Computed values

## tetragonal calcium nickel carbide CaNiC [#131]
SevenNet-0 (machine-learned potential) results
B0: 122 GPa

## tetragonal cesium silver fluoride Cs2AgF5 [#123]
PET-MAD-S 1.6 (machine-learned potential) results
B0: 19 GPa